DFT results

crystal & symmetry & case & method & result \\
\hline
BeCdO2 (110) & I-42d & 6.5-Å-thick slab & HSE03 & calculated min. direct gap 3.247 eV \\
K2MgH3F (010) & Immm & 10.1-Å-thick slab & HSE06 & calculated min. direct gap 3.300 eV \\
Nb3TeCl7 & P-3m1 & sheet, 2 layers & HSE06+D3(BJ) & calculated min. direct gap 1.611 eV; reciprocal of the direction-averaged inverse hole effective mass 2.812 m₀ \\
BeZn2STe2 (10-10) & P63mc & 6.9-Å-thick slab & r²SCAN+rVV10+SOC & calculated min. direct gap 1.846 eV \\